First-principles data

BaSrPBr in R3m, neutral Sr vacancy, 28-atom cell / HSE06 / calculated widest gap in the density of states around EF 1.089 eV / calculated HOMO-LUMO gap 0.747 eV / net spin magnetic moment per cell 2 Bohr magnetons / maximum local spin moment 0.239 Bohr magnetons
ordered In0.875Ga0.125Te0.375Se0.625 in P3m1, neutral Se vacancy (site 1 of 5), 48-atom cell, from the pure elements / MACE-MPA-0+D3(BJ) (machine-learned potential) / E_f 2.39 eV
SrMg2Sn4 in P-1, Ga incorporated on the Sn sublattice (site 4 of 4), 1 in 16 / HSE06 / substitutional energy -0.11 eV
Sc2InN3 in P2/m / HSE06 / calculated widest gap in the density of states around EF 1.917 eV / calculated HOMO-LUMO gap 1.917 eV
BaFe2Se4 in I4/m, (101) surface, 4.3 Å film / r2SCAN (remark: not the ground state; doubtful) / electron work function 4.49 eV
ZnHfN2 in R-3m, (11-20) surface, 13.2 Å film / PBEsol / electron affinity χ 2.95 eV
Ti4VGa5 in P4/mmm, (110)-oriented surface, 7.7 Å film / LDA / electronic DOS in a window of about ±0.2 eV centered on the Fermi energy 0.965 states/eV per atom
ordered AlAs0.6Sb0.4 in R3m, P incorporated on the As sublattice (site 1 of 3), 1 in 21 / PBEsol / calculated widest gap in the density of states around EF 0.577 eV / calculated HOMO-LUMO gap 0.577 eV
SnGe5 in Cmc21 / revTPSS / calculated energy band gap 0.00 eV
Fe3Pt2, (001) slab, about 9 Å thick ({100} on the underlying cubic axes), with Co for the outermost Fe / PBEsol / electron work function 4.85 eV
TiVO3 in R3c, neutral Ti vacancy, 40-atom cell / HSE06 / calculated widest gap in the density of states around EF 0.921 eV / calculated HOMO-LUMO gap 0.921 eV / net spin magnetic moment per cell 2 Bohr magnetons / maximum local spin moment 2.319 Bohr magnetons
rhombohedral molybdenum diboride, Zn incorporated on the Mo sublattice, 1 in 8 / r2SCAN / substitutional energy 2.84 eV